Simulation summary

We ran SCAN on ZrMoWO8 (space group Cc, No. 9) (remark: doubtful) and found that its harmonic average of the effective mass of holes over crystal directions is 2.189 m_0.
When the SrAu2Zn2 (100) surface (space group I4/mmm, No. 139) (6.3 Å thin film) is calculated with PBEsol, the work function φ is 3.69 eV.
When FeRu3P4 (space group C2, No. 5) is calculated with PBEsol, the N(E) within ~0.4 eV of EF is 0.530 states/eV per atom, the GH is 49.19 GPa, the Hill-averaged Young's modulus is 137.4 GPa, the highest zone-center phonon frequency of the computed cell is 417.8 cm-1, the Poisson's ratio (Hill) is 0.396 and the polycrystalline longitudinal sound velocity is 6.069 km s⁻¹.
When the Co2PdAl3 (110) surface (space group P4/mmm, No. 123) (4.0 Å thin film) is calculated with PBEsol, the surface energy is 2.21 J/m^2.
We ran HSE06 on the (001) surface plane of KAuI4 (potassium tetraiodoaurate) (space group P2_1/c, No. 14) (20.3 Å thin film) and found that its mean distance to the closest neighbouring atom is 2.799 Å, its slab thickness between the outermost nuclei is 19.21 Å and its minimum interatomic distance is 2.628 Å.
When N substituting for O in a sheet of H2P2ZrO6 (1 in 18) is calculated with r2SCAN+rVV10, the total spin moment per cell is 1 μ_B and the maximum spin magnetic moment on a single atom is 0.554 μ_B.
When TiVMo2N4 (space group P-6m2, No. 187) is calculated with PET-OMat-S (machine-learned potential), the lowest ω_opt(Γ) (< 0 if imaginary) is 124.1 cm-1.
We ran r²SCAN on a neutral rhenium interstitial in Mo3ReS4Se4 (space group Imm2, No. 44) (24-atom supercell) (remark: doubtful: the cells may differ in a second way, such as a distortion that only some of them made, so their differences needn't come from the stated change) and found that its N(E) within ~0.4 eV of EF is 0.174 states/eV per atom.
When strontium incorporated on the barium sublattice in tetragonal perovskite barium titanate (dopant: Sr, 25%) is calculated with HSE06, the theoretical widest band gap in the vicinity of the Fermi level is 3.380 eV and the theoretical energy gap between occupied and unoccupied states is 3.380 eV. In experiments on undoped BaTiO3 (P4mm), the band gap is 3.25 eV.
We ran CAM-B3LYP on a neutral Te-on-Ti antisite in CsTiTe2 (space group C2/c) (32-atom cell) and found that its theoretical widest band gap in the vicinity of the Fermi level is 4.131 eV, its theoretical energy gap between occupied and unoccupied states is 4.131 eV, its total spin moment per cell is 4 μ_B and its maximum spin magnetic moment on a single atom is 0.970 μ_B.
We ran r²SCAN on Fe2CoNiGe8 (space group Immm) and found that its N(E) within ~0.4 eV of EF is 0.270 states/eV per atom, its spin polarization near the Fermi level is 32.49 %, its maximum spin magnetic moment on a single atom is 1.066 μ_B and its mixing enthalpy with respect to Cmmm FeCoGe4 and Cmmm FeNiGe4 is 2.579 meV/atom.
When gold incorporated on the platinum sublattice in Mg2PtPd (space group Cmmm, No. 65) (dopant: Au, 25%) is calculated with HSE06, the N(E) within ~0.4 eV of EF is 0.215 states/eV per atom.
We ran HSE06 on a neutral cadmium vacancy (next to 2 Se and 2 Te) in Cd2Zn2SeTe3 (space group Pm, No. 6) (32-atom supercell) (remark: doubtful: the run may have ended in a false, metastable or unconverged electronic or spin state) and found that its theoretical widest band gap in the vicinity of the Fermi level is 1.741 eV and its theoretical energy gap between occupied and unoccupied states is 0.000 eV.
When Sc5GeSe3S2 (space group Cm, No. 8) is calculated with r²SCAN, the polycrystalline transverse sound velocity is 3.532 km s⁻¹ and the ΘD (elastic) is 420.3 K.
We ran PBEsol on a thin (101)-oriented layer of CaCu4Zn2 (thickness t ≈ 8 Å (ordered-cell indices), Mn substitution at the outermost Cu sites) and found that its work function φ is 4.16 eV.
We ran r2SCAN+rVV10 on molybdenum incorporated on the niobium sublattice in NbAs2 (niobium diarsenide) (space group C2/m, No. 12) (1 in every 16 substituted) and found that its theoretical energy gap between occupied and unoccupied states is 0.000 eV.